{"formula": "In substituting for Si near the a-SiO2/a-InGaZnO4 interface", "case": "d = 2.1 Å from interface 2 into a-SiO2, local coordination 4 × O", "xc": "r2SCAN", "remark": "one site in one model; a metastable level in HSE06; includes a wider rearrangement of the stack; not converged with the cell's size; the same calculation in HSE06 missed its lab check", "0/-1 trap level above the valence band edge of amorphous InGaZnO4 [eV]": 0.09}
{"formula": "N on O's site with added F near the interface of amorphous Al2O3 on amorphous InGaZnO4", "case": "6.5 Å into the amorphous InGaZnO4 from interface 1", "xc": "HISS", "remark": "one site in one model; a metastable level in HSE06; includes a wider rearrangement of the stack; an unsure charge correction; its depth differs with its charge; the same calculation in HSE06 missed its lab check", "+5/+4 trap level above the valence band edge of amorphous InGaZnO4 [eV]": 1.34}
{"formula": "Ga substituting for Hf near the a-HfO2/a-InGaZnO4 interface", "case": "d = 1.7 Å from interface 2 into a-HfO2, local coordination 6 × O", "xc": "r2SCAN", "remark": "one site in one model; a metastable level in HSE06; the same calculation in HSE06 missed its lab check", "0/-1 trap level above the valence band edge of amorphous InGaZnO4 [eV]": 0.82}